- CdSn2ZnO4 (Imm2): rev-vdW-DF2 calculated smallest valence-to-conduction band gap at the same k-point 1.161 eV
- Zr2TiS2Se4 (P3m1), +2% isotropic strain within the (0001) plane: LDA (remark: doubtful: the gap is so narrow that the bands may be crossed or inverted) calculated smallest valence-to-conduction band gap at the same k-point 0.192 eV
- S (C2/c), -0.75% biaxial strain in the (100) plane: rev-vdW-DF2 calculated smallest valence-to-conduction band gap at the same k-point 2.012 eV
- RbTlF2 (Amm2): PBEsol calculated smallest valence-to-conduction band gap at the same k-point 3.038 eV
- Ba2Bi2O5 (P21/c), at 4.5 GPa: r2SCANh calculated smallest valence-to-conduction band gap at the same k-point 2.901 eV
- Cs2SiH6 (Fm-3m), +1% uniaxial strain along [001]: PBEsol calculated smallest valence-to-conduction band gap at the same k-point 2.735 eV
- In4Ga4Se7Te (P3m1): HSE06+D3(BJ) calculated smallest valence-to-conduction band gap at the same k-point 1.073 eV
- rocksaline MgWN2: PBEsol calculated smallest valence-to-conduction band gap at the same k-point 1.718 eV